{"compound": "Sc₂Mg₂AgAu₂Zn(101)", "space_group": "P4̄m2", "system": "outermost layer AgZn, subsurface 2 Sc and, on the other side, outermost layer 2 Mg, subsurface 2 Au", "method": "r2SCAN", "mean surface excess energy per unit area [J/m2]": 1.26, "average tensile surface stress (τ11 + τ22)/2 [N/m]": 0.8}
{"compound": "scandium copper silicide (ScCuSi)", "space_group": "P6̄2m", "system": "(112̄1) facet, outermost layer CuSi, subsurface Sc and, on the other side, outermost layer 2 Si, subsurface 2 Sc", "method": "r2SCAN", "mean surface excess energy per unit area [J/m2]": 1.61, "average tensile surface stress (τ11 + τ22)/2 [N/m]": 0.9}
{"compound": "Ca-Pt-Au compound Ca₅Pt₄Au", "space_group": "P4/mmm", "system": "(001) facet, outermost layer Au, subsurface Ca and, on the other side, outermost layer Ca, subsurface Pt, Ca, Pt, Ca, Pt, Ca and Pt", "method": "r2SCAN", "mean surface excess energy per unit area [J/m2]": 1.03, "average tensile surface stress (τ11 + τ22)/2 [N/m]": 0.0}
{"compound": "Ba₂Si₅N₈(001)", "space_group": "Pmn2₁", "system": "outermost layer Si, subsurface Ba and, on the other side, outermost layer Si, subsurface BaN₂", "method": "r2SCAN", "mean surface excess energy per unit area [J/m2]": 2.01, "average tensile surface stress (τ11 + τ22)/2 [N/m]": 0.8}